First-principles data

When a neutral Hf interstitial in BaHfAs2 (barium hafnium arsenide) (space group P63/mmc, #194) (32-atom cell, from the pure elements) is calculated with PBEsol, the formation energy is 1.9 eV.
We ran GAM on a neutral missing Sn atom (site 2 of 4) in Sn4S3Se2Te3 (space group P3m1, #156) (36-atom cell, from the pure elements) (remark: doubtful: it includes the strain energy of another functional's geometry) and found that its formation energy is -0.9 eV.